crystal	case	functional	remark	result
OH-terminated amorphous SiO2 (4.1 OH nm⁻²)	HfCl4 adsorbed on a full inhibitor layer of HCOOH (bound by HCOOH + OH* → CHO2* + H2O; 4.1 per nm²), supercell area of 1.45 nm²	transition-state theory on optB88-vdW//r²SCAN+rVV10	not checked against measurements; one patch of a glass that a learned potential made; the slab has a lower form; with estimated vibrations	Arrhenius activation energy for molecular desorption (250 °C) 1.27 eV; log10[k_des,mol (s⁻¹)] at 150 °C 2.8; log10[k_des,mol (s⁻¹)] at 250 °C 5.7; log10[k_des,mol (s⁻¹)] at 350 °C 7.7
bare W(110)	tetrakis(dimethylamido)hafnium adsorbed on a full inhibitor layer of methanethiol (bound by MeSH → CH3S* + ½ H2; 8.1 per nm²), 1.48 nm² cell	transition-state theory on optB88-vdW//r²SCAN+rVV10	not checked against measurements; with estimated vibrations	Arrhenius activation energy for molecular desorption (250 °C) 0.83 eV; log10[k_des,mol (s⁻¹)] at 150 °C 9.2; log10[k_des,mol (s⁻¹)] at 250 °C 11.1; log10[k_des,mol (s⁻¹)] at 350 °C 12.4
amorphous Si3N4 with 4.3 NH2 and 4.3 NH per nm²	phenol adsorbed, 1.16 nm² cell	transition-state theory on optB88-vdW//r²SCAN+rVV10	not checked against measurements; one patch of a glass that a learned potential made; the slab has a lower form	Arrhenius activation energy for molecular desorption (250 °C) 1.07 eV; log10[k_des,mol (s⁻¹)] at 150 °C 5.0; log10[k_des,mol (s⁻¹)] at 250 °C 7.5; log10[k_des,mol (s⁻¹)] at 350 °C 9.1; log10[k_des,mol (s⁻¹)] at 450 °C 10.3
clean Ru(0001)	bis(ethylcyclopentadienyl)ruthenium adsorbed on a full inhibitor layer of butanethiol (bound by BuSH → C4H9S* + ½ H2; 5.7 per nm²), less one molecule per cell,, supercell area of 1.57 nm²	transition-state theory on r²SCAN+rVV10	not checked against measurements; with estimated vibrations	Arrhenius activation energy for molecular desorption (250 °C) 0.57 eV; log10 of the desorption prefactor of the molecularly adsorbed species in s⁻¹ at 250 °C 18.2; log10[k_des,mol (s⁻¹)] at 150 °C 11.5; log10[k_des,mol (s⁻¹)] at 250 °C 12.8
OH-terminated amorphous Al2O3 (7.2 OH nm⁻²)	SiCl4 adsorbed, supercell area of 1.11 nm²	transition-state theory on optB88-vdW//r²SCAN+rVV10	not checked against measurements; includes a surface proton's move; one patch of a glass that a learned potential made; the slab has a lower form	Arrhenius activation energy for molecular desorption (250 °C) 0.72 eV; log10[k_des,mol (s⁻¹)] at 150 °C 8.4; log10[k_des,mol (s⁻¹)] at 250 °C 10.0; log10[k_des,mol (s⁻¹)] at 350 °C 11.1; log10[k_des,mol (s⁻¹)] at 450 °C 11.9
bare Cu(111)	tetrakis(dimethylamido)zirconium adsorbed, 0.88 nm² cell	transition-state theory on rev-vdW-DF2//r²SCAN+rVV10	this method missed its lab check on desorption; crowded by its periodic images	Arrhenius activation energy for molecular desorption (250 °C) 1.36 eV; log10[k_des,mol (s⁻¹)] at 150 °C 6.3; log10[k_des,mol (s⁻¹)] at 250 °C 9.4; log10[k_des,mol (s⁻¹)] at 350 °C 11.5; log10[k_des,mol (s⁻¹)] at 450 °C 13.0
TiN(111) + 1 ML O (next-layer N sites) + 1/3 ML H (on O)	tricarbonyl(trimethylenemethane)ruthenium adsorbed on a full inhibitor layer of trimethoxy(propyl)silane (bound by Si(nPr)(OMe)3 + H* → SiC5H13O2* + CH4O; 1.8 per nm²), supercell area of 1.62 nm²	transition-state theory on optB88-vdW//r²SCAN+rVV10	not checked against measurements; with estimated vibrations	Arrhenius activation energy for molecular desorption (250 °C) 0.67 eV; log10[k_des,mol (s⁻¹)] at 150 °C 9.6; log10[k_des,mol (s⁻¹)] at 250 °C 11.1; log10[k_des,mol (s⁻¹)] at 350 °C 12.1
OH-terminated amorphous HfO2 (6.7 OH nm⁻²)	HfCl4 adsorbed on a full inhibitor layer of 3-hexyne (bound by hexyne + H* → C6H11*; 2.5 per nm²), supercell area of 1.19 nm²	transition-state theory on rev-vdW-DF2//r²SCAN+rVV10	not checked against measurements; one patch of a glass that a learned potential made; with estimated vibrations	Arrhenius activation energy for molecular desorption (250 °C) 1.01 eV; log10[k_des,mol (s⁻¹)] at 150 °C 5.2; log10[k_des,mol (s⁻¹)] at 250 °C 7.6; log10[k_des,mol (s⁻¹)] at 350 °C 9.1